formula, space group, system, theory, result
Zr3Nb2Ge3, #193, "Sn dopant on a Ge site, 1 in 12", rev-vdW-DF2, DOS within ~0.4 eV of EF 0.595 states/eV per atom
Pt12Ni3Cu, #123, "Ag dopant on a Pt site (site 3 of 5), 8.33% Ag", DFT-PBEsol, DOS within ~0.4 eV of EF 1.274 states/eV per atom; spin polarization around the Fermi energy -22.18 %; largest on-site spin moment 0.660 μB
Zr5Sn3S, #193, -, N12, DOS within ~0.4 eV of EF 0.532 states/eV per atom
Mo3Ir, Pm-3n, "Bi substituting for Mo, 1 in 24", DFT-PBEsol, DOS within ~0.4 eV of EF 1.051 states/eV per atom
Ta4MoSi3C8, #156, "neutral missing C atom (site 4 of 8), 48-atom cell", DFT (r2SCAN), DOS within ~0.4 eV of EF 0.387 states/eV per atom
SrRh6SiAs3, #187, -, DFT (r2SCAN), DOS within ~0.4 eV of EF 0.430 states/eV per atom
Ga2AlN2P, #186, "Si dopant on a P site, 1 in 6", DFT-PBEsol, DOS within ~0.4 eV of EF 0.080 states/eV per atom
HfZrC2, #156, "Ta dopant on a Zr site (site 2 of 3), 1 in 9", OFR2, DOS within ~0.4 eV of EF 0.152 states/eV per atom
Zr4AlN3, P63/mmc, "O substituting for N (site 1 of 2), 1 in 18", DFT (r2SCAN), DOS within ~0.4 eV of EF 0.291 states/eV per atom
MgRu6As4, #187, "neutral antisite Mg on the Ru sublattice (4-fold site), 33-atom cell", DFT (r2SCAN), DOS within ~0.4 eV of EF 0.548 states/eV per atom
La3Rh4Ga2, #12, -, hybrid DFT (HSE06), DOS within ~0.4 eV of EF 0.490 states/eV per atom
IrNi7GeSi7, #6, "Au dopant on a Ni site (site 7 of 7), 1 in 14", optPBE-vdW, DOS within ~0.4 eV of EF 0.306 states/eV per atom
La2PoTe, P4/mmm, -, rev-vdW-DF2, DOS within ~0.4 eV of EF 0.583 states/eV per atom; mixing energy relative to LaPo and LaTe in the Fm-3m structure 8.082 meV/atom
W5Mo7, #10, "vanadium dopant on a Mo site (site 4 of 4), 1 in 14", HSE12, DOS within ~0.4 eV of EF 0.338 states/eV per atom
BaFeSi3, I4mm, "neutral Si vacancy (5-fold site), 25-atom cell", DFT-PBEsol, DOS within ~0.4 eV of EF 0.724 states/eV per atom; spin polarization around the Fermi energy -15.64 %; net μ_spin per cell 2.042 μB; largest on-site spin moment 1.730 μB
TaNbCo, #69, "Zn dopant on a Co site, 1 in 12", DFT-PBEsol, DOS within ~0.4 eV of EF 0.983 states/eV per atom
NiAlGe, F-43m, -, HSE12s, DOS within ~0.4 eV of EF 0.264 states/eV per atom
CaY2HfP4, #10, "neutral antisite Hf on the Y sublattice (site 1 of 2), 32-atom cell", hybrid DFT (HSE06), DOS within ~0.4 eV of EF 0.105 states/eV per atom
Hf2V3Co, #166, -, rev-vdW-DF2, DOS within ~0.4 eV of EF 1.024 states/eV per atom
Hf2Ge, #189, -, OFR2, DOS within ~0.4 eV of EF 0.503 states/eV per atom
WCrFeAl, #216, -, DFT (LDA), DOS within ~0.4 eV of EF 1.069 states/eV per atom; spin polarization around the Fermi energy -28.65 %; largest on-site spin moment 0.543 μB
ω-titanium, -, "Cr at a substitutional site (11-fold site), 1 in 36", DFT-PBEsol, DOS within ~0.4 eV of EF 1.207 states/eV per atom
La2Rh3ZnGe4, #115, "neutral antisite Zn on the Rh sublattice (4-fold site), 30-atom cell", optB88-vdW, DOS within ~0.4 eV of EF 0.532 states/eV per atom
rhombohedral LaCuO3, -, -, DFT (r2SCAN), DOS within ~0.4 eV of EF 0.247 states/eV per atom
La2Ni4SbAs3, #115, "Pb dopant on a Sb site, 1 in 4", HSEsol, DOS within ~0.4 eV of EF 0.396 states/eV per atom
Ti5Ga11, #99, "Cd dopant on a Ga site (site 7 of 7), 4.55% Cd", optB88-vdW, DOS within ~0.4 eV of EF 0.420 states/eV per atom
TiNiAl5, #160, "Zr dopant on a Ti site, 1 in 4", AM05, DOS within ~0.4 eV of EF 0.523 states/eV per atom
Sc4AsTe4, C2/m, -, DFT-PBEsol, DOS within ~0.4 eV of EF 0.331 states/eV per atom
Ti3IrRhIn3, #143, "Pt dopant on a Rh site, 1 in 6", DFT (r2SCAN), DOS within ~0.4 eV of EF 0.548 states/eV per atom
Ti7Cu3Al4, P4mm, "Sn substituting for Al (site 2 of 4), 25% Sn", DFT (LDA), DOS within ~0.4 eV of EF 1.024 states/eV per atom
V2MoRu, #123, "Ir dopant on a Ru site, 1 in 8", DFT-PBEsol, DOS within ~0.4 eV of EF 0.713 states/eV per atom
Au7Al3, #186, "neutral antisite Al on the Au sublattice (12-fold site), 40-atom cell", DFT (LDA), DOS within ~0.4 eV of EF 0.285 states/eV per atom